## Zn$_2$CuTl$_3$F$_9$ (C2/m)
r2SCAN+U results
Cu-projected spin moment magnitude from a calculation with spin-orbit coupling: 0.80 μ_B

## Ga$_2$SbP (I-42d)
DFT-r2SCAN results
electron density-of-states effective mass: 0.77 m_e
effective DOS N$_c$ (T = 300 K): 1.7e+19 per cm³
energy of the next conduction band above the lowest one: 0.00 eV
m$_h$*: 0.36 m_e
effective hole mass for density of states calculations: 0.47 m_e
effective density of states at the valence band edge at 300 K: 8e+18 per cm³